Calculated properties

Within PET-OMat-S (machine-learned potential), neutral Se_Hg (next to 4 Te) in Hg2SeTe (R3m) (32-atom supercell, referenced to the pure elements) (remark: doubtful) is found to have an E_f of 1.12 eV.